First-principles data

| Compound | Symmetry | System | Method | Remark | Result |
|---|---|---|---|---|---|
| zinc-blende GaSb | F-43m | Be on Ga's site next to Te on Sb's site, in its lowest form at each charge | DD-r2SCAN | not checked against measurements | Ω$_{rel}$ at q = 0 -11.3 Å³; dE_f/dε for biaxial strain in the (001) plane, tension positive, q = 0 45 meV/%; formation energy change per unit tensile strain under [110] uniaxial stress, defect charge 0 22 meV/% |
| clean GaP (110) | - | neutral O atom on P's site, 1.25 nm² supercell | r2SCAN+rVV10 | this method missed its lab check | surface segregation energy from the 6th atomic layer, negative if favorable -1.20 eV; segregation energy, 6th atomic layer → 2nd atomic layer (negative = favourable) -0.35 eV |